Computed values

compound & space group & case & method & remark & result \\
\hline
BiSn2Ga & I-42d, tetragonal & - & r²SCAN+rVV10 & - & magnetization M 0.00 Bohr magnetons per atom \\
Gd2Si2O7 & C2/m, monoclinic & - & HSE06 & - & calculated Eg 6.39 eV \\
(100)-oriented GaSbO4 surface & P-421m, tetragonal & - & r²SCAN+rVV10 & - & surface energy per unit area 1.58 J m-2 \\
ZnB4N4 & P-3m1 & - & r²SCAN+rVV10 & - & shear modulus G 88 GPa; Young's modulus of elasticity 214 GPa \\
AlMg6LiO8 & Fm-3m, cubic & - & r²SCAN+rVV10 & - & shear modulus G 134 GPa; Young's modulus of elasticity 317 GPa \\
AlCuGe2N4 & Pc, monoclinic & - & HSE06 & - & calculated Eg 2.50 eV \\
Ti5Si4 & Pnma & (010) surface & r²SCAN & - & surface energy per unit area 1.91 J m-2 \\
Sc3ZnMgSbS8 & P21/m, monoclinic & - & HSE06 & - & formation energy -1.51 eV/atom \\
Sn2SbTe2 & Pmn21, orthorhombic & - & HSE06 & - & calculated direct gap Eg^dir 0.08 eV \\
Mg2Cu3SbO6 & R-3c, rhombohedral & - & r²SCAN & - & lattice contribution to the thermal conductivity at 300 K, maximized over direction (Boltzmann equation, r2SCAN functional) 15.89 W/(m K) \\
ZnY5Sb4 & I4/m, tetragonal & - & r²SCAN & - & largest local moment 0.37 μ_B; magnetization 0.00 T; absolute value of the spin polarization at EF 0.00 %; ferromagnetic stabilization energy relative to the lowest competing magnetic order -11 meV per magnetic atom \\
AuSiP & R3m, rhombohedral & - & r²SCAN & - & shear modulus G 43 GPa; Young's modulus of elasticity 110 GPa \\
Fe2TlTe2 & Cmmm, orthorhombic & - & r²SCAN & - & formation energy -0.15 eV/atom \\
Sr6Sn2NF & Fm-3m & - & HSE06 & - & calculated direct gap Eg^dir 0.35 eV \\
BeZnSiO4 & R3, rhombohedral & - & r²SCAN & - & calculated Eg 4.85 eV \\
IrBO3 & P6322, hexagonal & - & HSE06 & - & calculated Eg 3.25 eV \\
BiGaO3 & R3c & - & DD-RSH-CAM with spin-orbit coupling & - & calculated DD-RSH-CAM minimum direct gap minus fundamental gap 0.13 eV \\
NiEr2H6 & I4/mmm, tetragonal & - & r²SCAN & - & calculated density 8.82 g/cm^3; energy above the convex hull of competing phases 47 meV/atom; DOS at EF 0.15 per eV per atom \\
InHg2Er & Fm-3m, cubic & - & r²SCAN & - & cell volume per atom 23.2 Å³/atom \\
Ni4CoV2 & C2/m, monoclinic & - & r²SCAN & - & bulk modulus B 224 GPa \\
Be3TeSe2 & Imm2 & - & r²SCAN+rVV10 & - & shear modulus G 52 GPa; Young's modulus of elasticity 125 GPa \\
Sc4KSbS4 & P63/mmc, hexagonal & - & r²SCAN & - & bulk modulus B 70 GPa \\
LuDy3O6 & Ia-3, cubic & - & r²SCAN & 4f moments left out & magnetization M 0.00 Bohr magnetons per atom \\
ScBiS3 & R3m, rhombohedral & temperature: 300 & r²SCAN+rVV10 & - & lattice thermal conductivity along the c axis at 300 K (BTE, r2SCAN) 1.69 W/(m K) \\